formula & space group & case & functional & remark & computed smallest direct gap [eV] \\
\hline
Rb₂TiF₆ & No. 164 & with the lattice vectors of Rb₂HfF₆ & r2SCAN & - & 5.350 \\
LiSbO₂ & No. 99 & [110] axis strained uniaxially by -0.8% & HSE06@PBE & doubtful: the step to a band edge, which was taken from another method's bands, may not hold here & 2.225 \\
ordered Ga₀.₅Al₀.₅Sb & No. 160 & - & LDA (VWN) & doubtful: the gap is so narrow that the bands may be crossed or inverted & 0.050 \\
HfSiO₄ & No. 109 & under 5 GPa pressure & HSE06@PBE & - & 5.362 \\